Simulation summary

Task: estimate the HSE06 on r2SCAN geometries result for a Zn atom (bonded to 3 O and 1 H; to 4 O without the defect; 1.76 Å from the defect) at an O vacancy holding two H (charge +2; as one H on metal and a hydroxyl; the missing O was bonded to 2 In and 2 Zn; nearest metals Zn at 1.9 Å, Zn at 1.9 Å, In at 2.6 Å, In at 2.9 Å and Zn at 3.3 Å) in In-Zn-O in the amorphous phase (In:Zn at. ratio 1:5) (remark: such values missed their lab check; a learned potential made the glass).
Answer: ⁶⁷Zn quadrupole coupling C_Q (eQV_zz/h) 22.3 MHz

Q: What does r2SCAN give for a Zn atom (bonded to 4 O; to 5 O without the defect; 2.44 Å from the defect) at interstitial H (charge -1; as H on metal; nearest metals Zn at 1.6 Å, Zn at 1.7 Å, Zn at 2.4 Å, Zn at 2.4 Å and Zn at 3.0 Å) in Ga-Zn-O in the amorphous phase (Ga:Zn at. ratio 1:5) (remark: such values missed their lab check; a learned potential made the glass; usually not the lowest form at this charge)?
A: The ⁶⁷Zn quadrupole coupling C_Q (eQV_zz/h) is 26.4 MHz and the quadrupolar asymmetry parameter ηQ is 0.59.